First-principles data

[r²SCAN] amorphous-phase InGaZnO4, Zn atom (bonded to 4 O; 2.57 Å from the defect) at interstitial H (charge -1; as a hydroxyl; nearest metals Zn at 2.3 Å, Zn at 2.5 Å, Zn at 2.6 Å, In at 2.7 Å and Ga at 3.3 Å) (remark: such values missed their lab check; a learned potential made the glass; it may ionize in a larger cell; metals trap two of the electrons, and in HSE06 such forms are almost never as stable as charge +1): ⁶⁷Zn quadrupole coupling C_Q (eQV_zz/h) = -18.0 MHz, EFG tensor asymmetry = 0.87